Computed values

When Rh2NiY3 (space group P4/mmm, No. 123) is calculated with r²SCAN, the minimum yttrium–nickel bond distance d_min is 2.93 Å and the minimum yttrium–rhodium bond distance d_min is 2.95 Å.
When Y2InN (space group R-3m) is calculated with r²SCAN, the minimum yttrium–nitrogen bond distance d_min is 2.44 Å and the minimum yttrium–indium bond distance d_min is 3.29 Å.
We ran r²SCAN on Ni9FeGe2 (space group P4/mmm, No. 123) and found that its minimum iron–nickel bond distance d_min is 2.47 Å, its nearest-neighbour Ni–Ni distance is 2.47 Å and its minimum nickel–germanium bond distance d_min is 2.50 Å.
When Ni4Sc5Y (space group P4/mmm, No. 123) is calculated with r²SCAN, the minimum scandium–nickel bond distance d_min is 2.71 Å and the nearest-neighbour Y–Y distance is 3.18 Å.
When SnIrRuMg (space group F-43m, No. 216) is calculated with r²SCAN, the minimum magnesium–iridium bond distance d_min is 2.72 Å, the minimum magnesium–ruthenium bond distance d_min is 2.72 Å and the minimum ruthenium–tin bond distance d_min is 2.72 Å.
When Sn2BaI6 (space group R-3m, No. 166) is calculated with r2SCAN+rVV10, the minimum tin–iodine bond distance d_min is 3.22 Å and the minimum barium–iodine bond distance d_min is 3.39 Å.
We ran r²SCAN on GdRhO3 (space group Pnma) and found that its minimum rhodium–oxygen bond distance d_min is 2.04 Å and its minimum gadolinium–oxygen bond distance d_min is 2.25 Å.
When Cu6BaTe6S (space group P2, No. 3) is calculated with r²SCAN, the minimum copper–sulfur bond distance d_min is 2.26 Å, the minimum copper–tellurium bond distance d_min is 2.57 Å and the minimum barium–copper bond distance d_min is 3.66 Å.
When NiLa2Si3 (space group P6/mmm, No. 191) is calculated with r²SCAN, the minimum nickel–silicon bond distance d_min is 2.28 Å and the minimum lanthanum–silicon bond distance d_min is 3.20 Å.
When CdCu2Tl3F9 (space group C2, No. 5) is calculated with r2SCAN+U, the minimum copper–fluorine bond distance d_min is 1.90 Å, the minimum cadmium–fluorine bond distance d_min is 2.19 Å and the minimum thallium–fluorine bond distance d_min is 2.76 Å.
We ran r²SCAN on In5Rh2Sc4 (space group P2/m, No. 10) and found that its minimum scandium–rhodium bond distance d_min is 2.60 Å, its minimum rhodium–indium bond distance d_min is 2.84 Å and its nearest-neighbour In–In distance is 2.99 Å.
When C18H14MnN8O4 (space group P-1) is calculated with r2SCAN+rVV10, the minimum oxygen–hydrogen bond distance d_min is 0.98 Å, the minimum carbon–hydrogen bond distance d_min is 1.09 Å, the minimum carbon–nitrogen bond distance d_min is 1.16 Å, the minimum carbon–oxygen bond distance d_min is 1.32 Å, the nearest-neighbour C–C distance is 1.39 Å and the minimum manganese–nitrogen bond distance d_min is 2.17 Å.
We ran r2SCAN+rVV10 on In5CsTe8 (space group C2/m, No. 12) and found that its minimum indium–tellurium bond distance d_min is 2.76 Å and its minimum cesium–tellurium bond distance d_min is 3.76 Å.
When RuNiLiNa3O6 (space group C2, No. 5) is calculated with r2SCAN+U, the minimum ruthenium–oxygen bond distance d_min is 1.93 Å, the minimum nickel–oxygen bond distance d_min is 1.94 Å, the minimum lithium–oxygen bond distance d_min is 2.10 Å and the minimum sodium–oxygen bond distance d_min is 2.27 Å.
When SrCoF4 (space group Ama2) is calculated with r2SCAN+U, the minimum cobalt–fluorine bond distance d_min is 1.96 Å and the minimum strontium–fluorine bond distance d_min is 2.47 Å.
When Sc2Ag5F12 (space group C2/m, No. 12) is calculated with r²SCAN, the minimum scandium–fluorine bond distance d_min is 2.04 Å and the minimum silver–fluorine bond distance d_min is 2.08 Å.
We ran r²SCAN on Mn2Ba2S5 (space group P4/mmm, No. 123) and found that its minimum manganese–sulfur bond distance d_min is 2.31 Å and its minimum barium–sulfur bond distance d_min is 3.20 Å.
When ScNi4 (space group C2/m) is calculated with r²SCAN, the nearest-neighbour Ni–Ni distance is 2.34 Å and the minimum scandium–nickel bond distance d_min is 2.70 Å.
When Al3Cu2Ni (space group Cmmm, No. 65) is calculated with r²SCAN, the minimum nickel–aluminum bond distance d_min is 2.46 Å and the nearest-neighbour Cu–Cu distance is 2.49 Å.
When MoPt14Cu (space group P4/mmm) is calculated with r²SCAN, the minimum molybdenum–platinum bond distance d_min is 2.73 Å, the nearest-neighbour Pt–Pt distance is 2.73 Å and the minimum platinum–copper bond distance d_min is 2.74 Å.
When BiAgS2 (space group R-3m, No. 166) is calculated with r2SCAN+rVV10, the minimum silver–sulfur bond distance d_min is 2.33 Å and the minimum bismuth–sulfur bond distance d_min is 2.81 Å.
When FrAt2 (space group C2/m, No. 12) is calculated with r2SCAN+rVV10, the nearest-neighbour At–At distance is 3.11 Å and the minimum francium–astatine bond distance d_min is 3.95 Å.
We ran r²SCAN on MoNbB2 (space group Amm2, No. 38) and found that its nearest-neighbour B–B distance is 1.86 Å, its minimum molybdenum–boron bond distance d_min is 2.36 Å and its minimum niobium–boron bond distance d_min is 2.37 Å.
When PbBi6S10 (space group R-3m) is calculated with r2SCAN+rVV10, the minimum bismuth–sulfur bond distance d_min is 2.72 Å and the minimum lead–sulfur bond distance d_min is 2.94 Å.
When α2-ZnAu3 is calculated with r²SCAN, the minimum gold–zinc bond distance d_min is 2.69 Å.
We ran r²SCAN on Ga2AuAgSr (space group Imm2, No. 44) and found that its minimum gold–gallium bond distance d_min is 2.54 Å, its minimum silver–gallium bond distance d_min is 2.57 Å, its nearest-neighbour Ga–Ga distance is 2.63 Å and its minimum strontium–gold bond distance d_min is 3.38 Å.
When Ni9WSc2 (space group P4/mmm, No. 123) is calculated with r²SCAN, the nearest-neighbour Ni–Ni distance is 2.50 Å, the minimum tungsten–nickel bond distance d_min is 2.50 Å and the minimum scandium–nickel bond distance d_min is 2.55 Å.
When Cs2HgC2O6 (space group C2/m, No. 12) is calculated with r²SCAN, the minimum carbon–oxygen bond distance d_min is 1.26 Å, the minimum mercury–oxygen bond distance d_min is 2.28 Å and the minimum cesium–oxygen bond distance d_min is 3.00 Å.
We ran r²SCAN on CuPt3Rh (space group P2_1/m, No. 11) and found that its minimum rhodium–platinum bond distance d_min is 2.64 Å, its minimum platinum–copper bond distance d_min is 2.66 Å and its nearest-neighbour Pt–Pt distance is 2.71 Å.
When PaCs2S3 (space group C2/m, No. 12) is calculated with r2SCAN+rVV10, the minimum protactinium–sulfur bond distance d_min is 2.78 Å and the minimum cesium–sulfur bond distance d_min is 3.27 Å.
When YbPuP2O8 (space group C2, No. 5) is calculated with r²SCAN, the minimum phosphorus–oxygen bond distance d_min is 1.53 Å, the minimum ytterbium–oxygen bond distance d_min is 2.34 Å and the minimum plutonium–oxygen bond distance d_min is 2.39 Å.
We ran r2SCAN+rVV10 on ScAgTe2 (space group R-3m, No. 166) and found that its minimum scandium–tellurium bond distance d_min is 2.94 Å and its minimum silver–tellurium bond distance d_min is 3.01 Å.